Computed values

Pd8InB (space group R-3); DFT-r2SCAN; rigidity modulus 44 GPa; elastic modulus 121 GPa